Relaxed structures from a DFT study of these cases:
- a Si vacancy with added 2 H near the interface of Si4O5N2 on Si(001)
- a Si vacancy near the interface of Si4O5N2 on Si(001)

They can include metastable forms and reference structures, such as a clean host or a free molecule. Learned potentials proposed many of the starting structures, and made any amorphous part.

A periodic cell (H8N22O54Si153, charge +1, net moment 1 μB), relaxed in r2SCAN:
237
Lattice="11.5491 0 0 0 11.5491 0 -0.5436 -0.5228 28.8671" pbc="T T T"
O 10.918 7.305 0.165
O 0.406 11.349 0.294
O 3.316 11.323 0.32
Si 10.312 11.423 0.492
Si 2.207 3.556 0.643
Si 9.306 3.852 0.585
O 5.168 6.025 0.59
Si 4.958 11.252 0.628
Si 4.585 7.533 0.651
Si 5.214 3.287 0.826
Si 9.472 7.45 1.005
Si 2.283 7.586 1.01
Si 1.857 11.349 1.115
Si 9.569 1.789 1.811
O 5.563 8.072 1.838
Si 5.481 5.238 2.038
Si 1.796 5.522 2.012
Si 9.556 9.584 1.956
Si 5.496 1.458 2.134
Si 1.844 1.825 2.225
Si 9.376 5.522 2.238
Si 5.541 9.662 2.289
Si 1.826 9.42 2.374
Si 7.592 1.717 3.264
Si 11.361 1.855 3.41
Si 7.391 5.606 3.425
Si 11.409 5.556 3.423
Si 7.623 9.652 3.39
Si 3.651 5.555 3.498
Si 11.344 9.452 3.509
Si 3.703 1.721 3.627
Si 3.694 9.562 3.739
Si 7.501 3.646 4.735
Si 7.501 7.61 4.707
Si 7.588 -0.069 4.821
Si 11.361 7.494 4.807
Si 11.368 11.443 4.784
Si 3.703 3.683 4.911
Si 11.384 3.7 4.856
Si 3.701 7.506 4.869
Si 3.647 11.444 5.051
Si 9.413 7.523 6.132
Si 1.75 3.678 6.234
Si 5.647 3.667 6.213
Si 9.42 3.696 6.161
Si 1.74 7.527 6.183
Si 5.642 7.548 6.182
Si 5.664 11.419 6.225
Si 9.482 11.435 6.196
Si 1.673 11.429 6.255
Si 9.423 5.624 7.54
Si 1.715 9.465 7.534
Si 9.45 9.463 7.508
Si 1.728 1.777 7.613
Si 5.631 1.763 7.593
Si 9.458 1.79 7.569
Si 1.749 5.622 7.576
Si 5.652 5.62 7.552
Si 5.62 9.468 7.551
Si 3.685 1.748 8.921
Si 7.541 1.759 8.944
Si 3.702 5.627 8.915
Si 11.359 5.627 8.924
Si 3.654 9.483 8.871
Si 7.544 9.462 8.907
Si 11.362 9.471 8.902
Si 11.366 1.774 8.957
Si 7.537 5.623 8.951
Si -0.172 -0.172 10.303
Si 3.667 -0.177 10.277
Si 7.531 -0.179 10.292
Si -0.173 3.692 10.291
Si 3.694 3.673 10.262
Si 7.525 3.683 10.286
Si -0.167 7.576 10.278
Si 3.665 7.585 10.261
Si 7.532 7.562 10.3
Si 5.585 -0.187 11.639
Si 1.774 3.655 11.626
Si 5.6 3.692 11.643
Si 9.446 3.651 11.627
Si 5.576 7.639 11.633
Si 9.475 7.59 11.642
Si 1.768 -0.193 11.674
Si 9.451 -0.18 11.66
Si 1.752 7.549 11.664
Si 9.502 5.609 12.884
Si 5.505 5.685 12.904
Si 1.753 1.741 13.03
Si 5.597 1.73 12.98
Si 9.425 1.736 13.019
Si 1.767 5.568 12.969
Si 1.817 9.457 13.086
Si 5.615 9.52 13.114
Si 9.454 9.486 13.076
Si 7.515 5.794 14.058
Si -0.168 5.462 14.299
Si -0.2 1.661 14.38
Si 7.488 1.729 14.381
Si 3.704 1.766 14.373
Si 3.642 5.703 14.389
Si -0.144 9.37 14.397
Si 3.721 9.409 14.54
Si 7.562 9.621 14.516
Si 7.317 3.87 15.284
Si 0.017 7.362 15.594
Si 7.5 7.563 15.625
Si 3.692 3.727 15.708
Si -0.19 -0.26 15.795
Si 3.752 -0.113 15.802
Si 11.212 3.545 15.779
Si 3.584 7.485 15.958
Si 7.629 -0.01 16.053
Si 9.531 7.059 16.665
Si 9.042 3.864 16.751
Si 5.633 4.458 16.828
Si 5.699 6.822 16.945
Si 1.751 0.066 17.031
H 1.726 1.711 16.995
Si 1.73 3.393 16.957
Si 5.591 -0.021 17.306
N 9.301 5.452 17.405
Si 9.689 -0.027 17.472
H 1.626 7.829 17.528
O 8.321 2.776 17.804
O 1.111 8.277 18.239
O 5.376 10.128 18.201
H 10.972 7.868 18.316
N 5.66 1.361 18.435
O 6.065 3.972 18.374
N 9.955 7.666 18.444
O 10.269 1.126 18.53
O 1.978 3.648 18.544
O 6.256 6.969 18.506
O 9.509 10.234 18.466
Si 6.913 2.607 18.621
Si 9.736 5.961 18.942
Si 1.856 -0.009 19.426
O 11.169 5.432 19.442
O 3.379 8.702 19.507
Si 9.379 8.993 19.48
Si 4.426 9.951 19.525
N 3.574 -0.082 19.608
Si 1.775 8.491 19.715
Si 4.566 1.331 19.808
Si 7.117 7.039 19.872
Si 10.864 1.357 20.041
N 1.051 1.512 19.976
N 7.798 8.648 19.98
O 7.427 2.311 20.116
Si 1.951 3.043 20.072
N 8.514 5.95 20.096
N 1.207 10.087 20.184
N 3.508 2.529 20.596
O 1.349 7.144 20.605
O 7.561 -0.318 20.784
Si 0.471 5.727 20.806
O 10.378 9.08 20.792
O 5.403 9.677 20.785
O 10.568 0.047 20.932
O 10.166 2.556 20.879
H 6.151 6.806 20.942
O 1.374 4.336 20.957
Si 7.003 9.733 21.052
Si 7.075 1.174 21.239
Si -0.121 10.273 21.258
N 5.394 1.152 21.354
Si 9.036 5.668 21.727
N 10.775 5.897 22.013
H 2.933 0.516 22.098
Si 3.912 1.607 22.1
O 8.637 4.176 22.203
Si 9.275 2.693 22.262
O 8.039 1.646 22.446
O 8.106 6.723 22.52
O 7.322 9.268 22.575
O 0.47 10.447 22.75
Si 7.235 7.823 23.317
O 5.649 7.44 23.36
O 10.207 2.461 23.55
O 3.978 2.054 23.66
Si 10.982 6.183 23.719
H 1.195 4.663 23.784
O 10.837 7.767 24.069
Si 1.007 10.939 24.233
H 7.086 4.388 24.327
N 0.875 5.469 24.307
O 3.239 8.11 24.334
O 2.526 -0.042 24.378
O 9.648 5.558 24.421
O 0.086 0.617 24.715
Si 4.716 7.522 24.688
Si 3.6 1.053 24.937
N 7.853 7.761 24.909
Si 10.479 1.709 24.961
N 7.12 4.965 25.156
N 0.892 9.512 25.154
Si 8.397 6.094 25.314
O 4.928 0.275 25.431
O 4.611 6.033 25.362
Si 10.919 8.776 25.35
O 9.803 9.94 25.413
Si 2.214 8.523 25.548
O 9.193 0.942 25.577
N 5.394 8.623 25.821
O 10.94 2.85 25.99
Si 1.363 5.565 25.97
Si 7.074 8.84 26.034
N 7.283 10.561 26.019
O 3.04 1.97 26.14
Si 5.744 5.152 26.16
O 1.815 7.096 26.204
Si 8.908 11.035 26.233
O 2.494 4.487 26.393
Si 5.947 -0.076 26.664
O 10.881 7.935 26.722
O 2.982 9.394 26.657
N 5.113 3.681 26.791
N 8.887 6.16 26.935
Si 3.418 3.305 27.021
N 0.024 5.28 27.018
Si 4.474 9.105 27.179
O 6.504 1.305 27.303
Si -0.388 3.648 27.371
O 6.307 6.045 27.404
Si 10.47 6.529 27.43
O 7.478 8.386 27.545
O 9.246 11.034 27.821
Si 6.099 2.763 27.927
Si 7.64 6.798 27.944
N 5.121 10.54 27.888
O 0.749 2.837 28.172
O 4.388 7.886 28.217
O 9.933 3.644 28.386
O 7.465 3.451 28.456
H 1.221 7.313 28.523
N 3.208 2.995 28.732

A periodic cell (H8N22O54Si153, charge +1, net moment 1 μB), relaxed in r2SCAN:
237
Lattice="11.5491 0 0 0 11.5491 0 -0.5436 -0.5228 28.8671" pbc="T T T"
O 10.938 7.282 0.129
O 3.339 11.331 0.346
O 0.437 11.36 0.326
Si 10.342 11.411 0.523
Si 9.33 3.833 0.556
O 5.186 6.036 0.616
Si 4.981 11.257 0.644
Si 2.217 3.576 0.689
Si 4.611 7.548 0.676
Si 5.204 3.291 0.844
Si 9.508 7.448 0.993
Si 2.314 7.605 1.045
Si 1.886 11.365 1.15
Si 9.604 1.793 1.826
O 5.597 8.086 1.859
Si 9.602 9.575 1.981
Si 5.511 5.242 2.056
Si 1.841 5.544 2.058
Si 5.521 1.467 2.156
Si 9.434 5.515 2.22
Si 1.885 1.84 2.268
Si 5.582 9.676 2.309
Si 1.871 9.442 2.416
Si 7.626 1.735 3.285
Si 11.396 1.872 3.435
Si 7.445 5.609 3.425
Si 11.447 5.574 3.447
Si 7.665 9.664 3.416
Si 3.703 5.576 3.54
Si 11.387 9.468 3.542
Si 3.747 1.737 3.668
Si 3.746 9.589 3.778
Si 7.552 7.617 4.723
Si 11.415 -0.084 4.813
Si 7.634 -0.049 4.849
Si 7.55 3.665 4.762
Si 11.408 7.511 4.836
Si 11.43 3.72 4.882
Si 3.756 7.531 4.907
Si 3.757 3.702 4.954
Si 3.705 -0.079 5.103
Si 9.532 -0.082 6.225
Si 9.471 3.724 6.19
Si 1.788 7.553 6.213
Si 5.701 7.575 6.218
Si 9.462 7.551 6.158
Si 1.72 -0.089 6.292
Si 5.725 -0.09 6.284
Si 1.796 3.706 6.267
Si 5.705 3.694 6.261
Si 9.508 9.496 7.533
Si 9.522 1.822 7.604
Si 1.801 5.653 7.61
Si 5.712 5.653 7.598
Si 9.482 5.655 7.568
Si 1.764 9.493 7.566
Si 5.685 9.498 7.596
Si 1.779 1.811 7.655
Si 5.704 1.807 7.674
Si -0.134 9.507 8.938
Si 3.704 9.519 8.903
Si 7.619 9.506 8.947
Si -0.128 1.816 9.008
Si 3.73 1.797 8.978
Si 7.643 1.81 9.021
Si -0.137 5.667 8.961
Si 3.753 5.664 8.954
Si 7.609 5.665 8.989
Si -0.116 -0.138 10.345
Si 3.707 -0.144 10.317
Si -0.115 3.744 10.343
Si 3.735 3.729 10.326
Si -0.109 7.617 10.319
Si 3.718 7.625 10.296
Si 7.628 7.606 10.334
Si 7.622 -0.146 10.354
Si 7.642 3.754 10.361
Si 5.643 -0.129 11.648
Si 5.661 7.689 11.625
Si 9.543 -0.151 11.749
Si 1.807 -0.142 11.73
Si 1.805 3.727 11.708
Si 5.684 3.724 11.653
Si 1.805 7.598 11.709
Si 9.557 7.632 11.718
Si 9.561 3.759 11.752
Si 5.652 5.73 12.868
Si 5.624 1.777 13.006
Si 1.771 1.798 13.085
Si 9.482 1.796 13.067
Si 1.818 5.657 13.066
Si 9.692 5.732 13.074
Si 1.855 9.493 13.139
Si 5.709 9.57 13.091
Si 9.563 9.493 13.188
Si 7.619 5.809 14.096
Si 3.803 5.701 14.31
Si 7.52 1.733 14.389
Si -0.18 1.755 14.449
Si 3.728 1.843 14.402
Si 3.817 9.527 14.487
Si 7.613 9.663 14.541
Si 0.031 5.654 14.637
Si -0.033 9.437 14.583
Si 7.327 3.862 15.283
Si 7.541 7.6 15.628
Si 3.669 3.817 15.722
Si 3.76 -0.052 15.781
Si 3.907 7.546 15.776
Si -0.196 -0.157 15.851
Si -0.276 3.608 15.896
Si 7.627 0.006 16.083
Si 0.114 7.633 16.16
H 2.679 7.414 16.594
Si 9.026 3.844 16.765
Si 5.64 4.442 16.821
Si 9.469 7.09 16.788
Si 1.769 0.236 16.979
H 1.796 1.736 16.984
Si 1.732 4.092 17.044
Si 5.808 6.786 16.963
Si 5.562 -0.017 17.291
N 9.165 5.456 17.407
Si 9.647 -0.08 17.524
O 0.841 8.062 17.727
O 8.286 2.77 17.832
O 5.308 10.101 18.123
O 6.028 3.942 18.372
N 5.612 1.324 18.458
H 10.832 7.755 18.484
O 9.43 10.142 18.477
O 10.164 1.056 18.611
Si 6.868 2.576 18.641
O 2.097 3.578 18.553
O 6.188 6.943 18.554
N 9.819 7.578 18.591
Si 9.563 5.851 18.98
O 3.165 8.68 19.096
Si 1.541 8.404 19.222
Si 1.777 -0.044 19.288
O 10.971 5.216 19.416
Si 4.278 9.867 19.379
N 3.487 -0.15 19.59
Si 9.271 8.954 19.561
Si 4.495 1.252 19.822
Si 7.017 6.975 19.941
N 1.021 9.983 19.862
N 0.996 1.465 19.953
N 7.696 8.582 20.036
Si 10.825 1.3 20.091
O 7.364 2.266 20.14
Si 1.919 2.987 20.051
N 8.362 5.838 20.14
O 1.144 7.079 20.188
N 3.455 2.461 20.624
Si 0.364 5.656 20.678
O 5.229 9.519 20.657
O 10.295 9.035 20.845
O 7.42 11.152 20.757
O 10.115 2.493 20.93
O 1.309 4.309 20.897
O 10.576 -0.015 20.994
H 6.026 6.75 20.988
Si 6.816 9.669 21.028
Si 7.001 1.11 21.244
Si -0.107 10.181 21.168
N 5.324 1.066 21.371
Si 8.967 5.615 21.753
N 10.727 5.878 21.959
H 2.869 0.461 22.123
Si 3.849 1.549 22.115
O 8.578 4.127 22.247
Si 9.207 2.636 22.293
O 7.984 1.564 22.446
O 8.062 6.715 22.517
O 7.118 9.238 22.568
O 0.663 10.323 22.596
Si 7.162 7.794 23.318
O 5.6 7.337 23.391
O 10.122 2.451 23.597
O 3.936 2.02 23.669
H 1.233 4.72 23.704
Si 10.958 6.175 23.669
O 10.797 7.761 24.012
Si 1.04 10.86 24.124
H 7.045 4.385 24.333
N 0.849 5.465 24.272
O 3.222 8.079 24.347
O 2.53 -0.091 24.402
O 9.623 5.559 24.389
O 0.041 0.518 24.505
Si 4.689 7.488 24.722
Si 10.515 1.639 24.938
N 7.821 7.758 24.896
Si 3.591 1.02 24.952
N 0.881 9.47 25.101
N 7.096 4.963 25.16
Si 8.377 6.091 25.297
Si 10.906 8.745 25.311
O 4.938 0.266 25.435
O 4.578 6.019 25.43
O 9.79 9.901 25.426
O 9.255 0.907 25.641
Si 2.192 8.488 25.554
N 5.375 8.62 25.824
Si 1.346 5.528 25.939
O -0.438 2.724 25.967
Si 7.058 8.835 26.033
N 7.288 10.555 26.036
O 3.042 1.928 26.171
Si 5.735 5.139 26.19
O 1.807 7.053 26.207
Si 8.922 10.999 26.267
O 2.469 4.439 26.365
Si 5.952 -0.078 26.674
O 10.895 7.882 26.67
O 2.951 9.36 26.673
N 5.105 3.664 26.807
N 8.876 6.152 26.915
Si 3.408 3.283 27.026
N 0.001 5.225 26.975
Si 4.455 9.106 27.184
O 6.512 1.301 27.322
Si -0.375 3.583 27.335
O 6.311 6.026 27.432
Si 10.469 6.489 27.395
O 7.471 8.374 27.54
Si 7.647 6.791 27.943
N 5.11 10.541 27.89
O 9.259 10.974 27.855
Si 6.086 2.751 27.951
O 9.856 3.541 28.234
O 4.404 7.895 28.236
O 0.716 2.845 28.259
O 7.422 3.456 28.527
H 1.236 7.319 28.559
N 3.199 3.006 28.746

A periodic cell (H8N22O54Si153, charge +1, net moment 1 μB), relaxed in r2SCAN:
237
Lattice="11.5491 0 0 0 11.5491 0 -0.5436 -0.5228 28.8671" pbc="T T T"
O 10.93 7.29 0.132
O 3.332 11.328 0.344
O 0.434 11.361 0.323
Si 9.319 3.827 0.55
Si 10.338 11.409 0.522
O 5.171 6.033 0.612
Si 4.974 11.257 0.645
Si 2.205 3.573 0.702
Si 4.601 7.547 0.675
Si 5.189 3.285 0.848
Si 9.502 7.452 1.002
Si 2.307 7.603 1.048
Si 1.88 11.363 1.15
Si 9.6 1.791 1.824
O 5.602 8.086 1.844
Si 9.6 9.578 1.985
Si 5.504 5.24 2.053
Si 1.838 5.543 2.064
Si 5.517 1.464 2.159
Si 9.436 5.511 2.215
Si 1.881 1.834 2.275
Si 5.582 9.674 2.304
Si 1.867 9.44 2.416
Si 7.624 1.733 3.284
Si 11.391 1.869 3.437
Si 7.444 5.605 3.417
Si 11.444 5.572 3.449
Si 7.663 9.663 3.416
Si 3.702 5.575 3.542
Si 11.386 9.467 3.545
Si 3.745 1.734 3.672
Si 3.746 9.586 3.773
Si 7.554 7.613 4.719
Si 7.635 -0.05 4.85
Si 11.415 -0.085 4.814
Si 7.55 3.665 4.76
Si 11.408 7.51 4.836
Si 11.429 3.718 4.883
Si 3.758 7.531 4.906
Si 3.759 3.701 4.955
Si 3.707 -0.084 5.103
Si 9.534 -0.084 6.225
Si 9.472 3.724 6.19
Si 1.79 7.552 6.212
Si 5.704 7.574 6.215
Si 9.463 7.55 6.157
Si 1.722 -0.092 6.29
Si 5.727 -0.091 6.284
Si 1.798 3.705 6.266
Si 5.708 3.694 6.26
Si 9.513 9.495 7.533
Si 9.527 1.822 7.601
Si 1.806 5.653 7.608
Si 5.717 5.653 7.596
Si 9.486 5.656 7.567
Si 1.769 9.492 7.564
Si 5.692 9.497 7.595
Si 1.785 1.809 7.651
Si 5.71 1.807 7.671
Si -0.127 9.507 8.937
Si 3.71 9.518 8.9
Si 7.625 9.506 8.947
Si -0.121 1.816 9.004
Si 3.736 1.796 8.973
Si 7.648 1.811 9.017
Si -0.131 5.668 8.96
Si 3.758 5.665 8.951
Si 7.615 5.667 8.987
Si -0.106 -0.136 10.341
Si 3.718 -0.143 10.311
Si -0.104 3.744 10.338
Si 3.744 3.729 10.319
Si -0.1 7.618 10.32
Si 3.727 7.626 10.295
Si 7.637 7.607 10.336
Si 7.629 -0.143 10.351
Si 7.652 3.755 10.355
Si 5.652 -0.129 11.645
Si 5.693 3.723 11.643
Si 5.669 7.687 11.626
Si 1.82 -0.141 11.725
Si 9.552 -0.147 11.743
Si 1.816 3.731 11.703
Si 9.572 3.763 11.745
Si 1.816 7.599 11.709
Si 9.566 7.635 11.719
Si 5.667 5.723 12.862
Si 5.639 1.78 12.998
Si 1.788 1.801 13.077
Si 9.494 1.801 13.061
Si 1.832 5.659 13.066
Si 9.707 5.732 13.07
Si 1.867 9.498 13.136
Si 5.72 9.57 13.089
Si 9.571 9.502 13.183
Si 7.632 5.806 14.088
Si 3.82 5.699 14.305
Si 7.534 1.738 14.382
Si -0.163 1.765 14.438
Si 3.745 1.855 14.396
Si 3.829 9.525 14.486
Si 7.623 9.656 14.54
Si 0.045 5.668 14.633
Si -0.023 9.448 14.575
Si 7.352 3.862 15.283
Si 7.594 7.588 15.618
Si 3.694 3.823 15.732
Si -0.185 -0.142 15.845
Si 3.785 -0.043 15.768
Si 3.942 7.541 15.771
Si -0.259 3.615 15.885
Si 7.646 0.01 16.072
Si 0.081 7.65 16.146
H 2.731 7.388 16.606
Si 9.054 3.854 16.767
Si 5.67 4.456 16.822
Si 1.791 0.268 16.95
Si 5.854 6.802 16.948
Si 9.492 7.132 16.861
H 1.825 1.771 16.971
Si 1.744 4.104 17.037
Si 5.586 0.003 17.282
N 9.203 5.447 17.398
Si 9.657 -0.071 17.523
O 0.906 8.083 17.665
O 8.306 2.774 17.832
O 5.323 10.124 18.123
O 6.049 3.955 18.379
N 5.633 1.339 18.46
O 6.201 6.978 18.546
O 9.433 10.175 18.486
O 10.178 1.075 18.607
Si 6.894 2.592 18.644
O 2.075 3.627 18.578
N 9.701 7.571 18.551
Si 9.547 5.929 18.966
Si 1.534 8.562 19.065
O 3.168 8.718 19.105
Si 1.796 0.007 19.257
O 10.969 5.256 19.421
Si 4.307 9.906 19.382
Si 9.31 8.909 19.497
N 3.499 -0.123 19.59
Si 4.518 1.276 19.818
N 1.013 10.04 19.816
Si 7.046 7.011 19.925
N 0.997 1.474 19.951
Si 1.928 2.967 20.043
Si 10.819 1.31 20.088
O 7.382 2.273 20.148
N 8.35 5.821 20.148
N 7.726 8.605 20.067
O 1.283 7.044 20.261
N 3.464 2.474 20.621
O 5.239 9.537 20.663
Si 0.257 5.494 20.755
H 2.083 7.067 20.814
O 10.339 9.016 20.808
O 7.424 11.163 20.777
O 10.127 2.508 20.943
O 10.572 -0.001 20.998
O 1.286 4.249 20.956
H 6.044 6.784 20.967
Si 6.838 9.674 21.041
Si -0.118 10.189 21.141
Si 7.011 1.117 21.249
N 5.332 1.089 21.373
Si 8.904 5.594 21.753
N 10.683 5.827 21.999
H 2.874 0.466 22.111
Si 3.854 1.554 22.113
Si 9.205 2.632 22.304
O 8.547 4.11 22.271
O 7.993 1.554 22.46
O 8.045 6.703 22.545
O 7.101 9.242 22.593
O 0.682 10.312 22.559
Si 7.143 7.793 23.328
O 5.582 7.328 23.395
O 10.128 2.465 23.606
O 3.925 2.022 23.668
Si 10.923 6.145 23.708
H 1.058 4.564 23.806
O 10.788 7.736 24.013
Si 1.034 10.852 24.097
N 0.831 5.435 24.274
O 3.208 8.073 24.334
O 2.521 -0.094 24.39
H 7.029 4.369 24.359
O 9.596 5.536 24.426
O 0.028 0.505 24.471
Si 4.676 7.485 24.729
Si 3.579 1.018 24.949
Si 10.518 1.631 24.936
N 7.8 7.752 24.909
N 0.866 9.462 25.075
N 7.069 4.96 25.176
Si 8.347 6.088 25.319
Si 10.892 8.737 25.306
O 4.927 0.266 25.431
O 4.556 6.022 25.445
O 9.777 9.893 25.417
Si 2.175 8.485 25.54
O 9.259 0.901 25.64
N 5.357 8.625 25.823
Si 1.328 5.517 25.948
O -0.415 2.708 25.965
Si 7.041 8.836 26.041
N 7.278 10.556 26.037
O 3.026 1.923 26.167
Si 5.711 5.139 26.206
O 1.782 7.048 26.182
Si 8.914 10.994 26.265
O 2.449 4.43 26.374
Si 5.941 -0.077 26.672
O 10.883 7.874 26.664
O 2.93 9.356 26.661
N 5.085 3.662 26.814
N 8.856 6.155 26.933
Si 3.391 3.274 27.033
N -0.018 5.217 26.983
Si 4.434 9.109 27.183
O 6.5 1.303 27.319
Si -0.387 3.57 27.337
O 6.292 6.03 27.442
Si 10.453 6.487 27.401
O 7.447 8.378 27.551
N 5.093 10.543 27.884
O 9.258 10.965 27.851
Si 6.069 2.748 27.958
Si 7.628 6.797 27.962
O 9.822 3.512 28.199
O 4.377 7.895 28.23
O 0.692 2.843 28.278
O 7.399 3.459 28.54
H 1.232 7.311 28.559
N 3.182 2.995 28.749

A periodic cell (H8N22O54Si153, charge +1, net moment 1 μB), relaxed in r2SCAN:
237
Lattice="11.5491 0 0 0 11.5491 0 -0.5436 -0.5228 28.8671" pbc="T T T"
O 10.924 7.28 0.121
O 3.325 11.319 0.333
O 0.428 11.353 0.311
Si 9.314 3.819 0.54
Si 10.332 11.404 0.51
O 5.168 6.023 0.603
Si 4.966 11.245 0.641
Si 2.197 3.566 0.695
Si 4.594 7.535 0.666
Si 5.183 3.278 0.842
Si 9.496 7.442 0.992
Si 2.299 7.592 1.037
Si 1.873 11.355 1.14
Si 9.591 1.784 1.813
O 5.592 8.076 1.835
Si 5.497 5.232 2.046
Si 9.59 9.57 1.971
Si 1.828 5.535 2.056
Si 5.508 1.455 2.15
Si 9.428 5.502 2.205
Si 1.871 1.826 2.264
Si 5.57 9.663 2.299
Si 1.856 9.431 2.404
Si 7.615 1.725 3.273
Si 11.381 1.862 3.426
Si 7.436 5.597 3.408
Si 11.434 5.564 3.441
Si 7.654 9.655 3.404
Si 3.692 5.567 3.533
Si 11.374 9.46 3.532
Si 3.734 1.726 3.663
Si 3.733 9.576 3.764
Si 7.539 3.656 4.75
Si 7.543 7.606 4.708
Si 7.624 -0.058 4.836
Si 11.394 7.504 4.827
Si 11.402 11.456 4.802
Si 3.746 3.692 4.946
Si 11.417 3.71 4.874
Si 3.745 7.522 4.898
Si 3.693 11.455 5.092
Si 9.449 7.544 6.148
Si 9.52 -0.09 6.214
Si 5.696 3.686 6.25
Si 9.458 3.716 6.181
Si 1.776 7.546 6.202
Si 5.693 7.566 6.204
Si 1.708 -0.099 6.28
Si 5.715 -0.1 6.268
Si 1.785 3.697 6.257
Si 9.495 9.491 7.522
Si 1.77 1.801 7.642
Si 9.511 1.814 7.592
Si 1.791 5.646 7.599
Si 5.704 5.646 7.584
Si 9.47 5.649 7.557
Si 1.752 9.486 7.555
Si 5.678 9.49 7.582
Si 5.696 1.794 7.656
Si -0.147 5.661 8.949
Si 3.745 5.66 8.938
Si -0.147 9.501 8.926
Si 3.697 9.514 8.885
Si 7.608 9.503 8.938
Si -0.138 1.808 8.994
Si 3.724 1.787 8.959
Si 7.629 1.798 9.008
Si 7.599 5.661 8.978
Si 3.703 -0.151 10.301
Si -0.126 -0.144 10.333
Si -0.122 3.736 10.325
Si 3.731 3.72 10.302
Si 7.627 3.744 10.341
Si -0.12 7.612 10.307
Si 3.712 7.623 10.278
Si 7.619 7.603 10.325
Si 7.612 -0.151 10.351
Si 5.629 -0.127 11.645
Si 5.671 3.727 11.638
Si 5.651 7.694 11.613
Si 9.536 -0.164 11.744
Si 1.803 -0.15 11.71
Si 1.805 3.72 11.68
Si 9.545 3.739 11.724
Si 1.8 7.599 11.686
Si 9.547 7.624 11.71
Si 5.641 5.736 12.853
Si 5.607 1.788 12.997
Si 1.815 5.653 13.025
Si 9.662 5.704 13.041
Si 1.767 1.792 13.057
Si 9.474 1.788 13.056
Si 1.85 9.492 13.123
Si 5.704 9.568 13.088
Si 9.569 9.482 13.188
Si 7.6 5.807 14.088
Si 3.785 5.745 14.297
Si -0.176 1.747 14.425
Si 7.508 1.737 14.374
Si 3.709 1.883 14.394
Si 3.803 9.529 14.486
Si 7.611 9.645 14.536
Si 0.01 5.643 14.56
Si -0.02 9.399 14.584
Si 7.305 3.861 15.277
Si 7.597 7.585 15.628
Si 3.562 3.873 15.702
Si -0.185 -0.169 15.825
Si 3.773 -0.026 15.752
Si 3.886 7.559 15.784
Si -0.264 3.59 15.873
Si 7.637 0.007 16.062
Si 0.173 7.555 16.125
Si 9.03 3.858 16.742
Si 5.591 4.458 16.778
Si 9.549 7.121 16.835
Si 1.782 0.294 16.929
Si 1.607 4.627 16.905
Si 5.811 6.804 16.937
H 1.789 1.788 16.987
Si 5.574 -0.004 17.269
N 9.205 5.445 17.379
Si 9.66 -0.076 17.498
O 0.994 8.096 17.623
O 8.265 2.802 17.832
O 5.313 10.115 18.108
O 5.951 3.933 18.35
N 5.621 1.321 18.468
H 3.295 3.791 18.532
O 6.186 6.959 18.535
N 9.745 7.563 18.535
O 9.452 10.172 18.469
O 10.172 1.082 18.582
Si 6.855 2.603 18.633
O 2.344 3.604 18.595
Si 9.551 5.923 18.946
Si 1.564 8.562 19.038
O 3.193 8.691 19.137
Si 1.805 -0.006 19.222
O 10.956 5.228 19.42
Si 4.32 9.889 19.382
Si 9.332 8.901 19.471
N 3.498 -0.145 19.599
Si 4.534 1.228 19.84
N 1.024 10.032 19.796
N 1.005 1.496 19.904
Si 7.048 7.011 19.903
N 7.742 8.6 20.033
Si 10.821 1.319 20.056
O 7.344 2.297 20.145
Si 1.96 2.93 20.101
N 8.351 5.821 20.128
O 1.271 7.009 20.276
N 3.491 2.442 20.667
Si 0.259 5.5 20.736
O 5.269 9.542 20.654
O 7.458 11.164 20.745
O 10.343 9.024 20.796
O 10.133 2.511 20.921
O 1.285 4.234 20.91
H 2.043 7.065 20.864
O 10.608 0.01 20.973
H 6.057 6.798 20.958
Si 6.871 9.674 21.017
Si -0.104 10.187 21.122
Si 7.029 1.11 21.233
N 5.353 1.038 21.388
Si 8.906 5.59 21.733
N 10.686 5.815 21.988
H 2.907 0.421 22.129
Si 3.887 1.507 22.143
Si 9.218 2.633 22.287
O 8.55 4.105 22.252
O 8.015 1.546 22.438
O 8.049 6.695 22.533
O 0.692 10.308 22.545
O 7.133 9.24 22.569
Si 7.154 7.793 23.312
O 5.587 7.341 23.379
O 10.142 2.465 23.588
O 3.942 1.999 23.686
Si 10.921 6.136 23.697
H 1.025 4.532 23.818
O 10.789 7.727 24.001
Si 1.032 10.843 24.088
H 7.026 4.364 24.341
N 0.829 5.423 24.262
O 3.21 8.068 24.321
O 2.516 -0.103 24.394
O 9.594 5.527 24.415
O 0.025 0.497 24.454
Si 4.68 7.482 24.713
Si 10.518 1.625 24.921
N 7.803 7.746 24.896
Si 3.577 1 24.965
N 0.864 9.451 25.062
N 7.067 4.951 25.162
Si 8.345 6.079 25.306
Si 10.89 8.727 25.295
O 4.921 0.244 25.44
O 4.558 6.014 25.421
O 9.777 9.887 25.405
Si 2.176 8.477 25.527
O 9.254 0.894 25.616
N 5.358 8.616 25.816
Si 1.325 5.509 25.937
O -0.419 2.699 25.954
Si 7.041 8.827 26.031
N 7.278 10.547 26.03
O 3.02 1.911 26.174
Si 5.708 5.13 26.191
O 1.781 7.039 26.165
Si 8.914 10.988 26.251
O 2.447 4.422 26.362
O 2.931 9.347 26.649
Si 5.942 -0.091 26.677
O 10.879 7.864 26.651
N 5.081 3.654 26.804
N 8.852 6.145 26.92
Si 3.387 3.269 27.03
N -0.021 5.208 26.973
Si 4.433 9.096 27.176
O 6.497 1.293 27.316
Si -0.391 3.561 27.327
O 6.288 6.023 27.426
Si 10.448 6.477 27.391
O 7.448 8.367 27.54
O 9.258 10.967 27.836
N 5.094 10.527 27.884
Si 6.064 2.741 27.951
Si 7.624 6.785 27.95
O 9.818 3.503 28.188
O 4.371 7.88 28.219
O 0.69 2.834 28.267
O 7.395 3.454 28.528
H 1.228 7.299 28.546
N 3.177 2.993 28.744
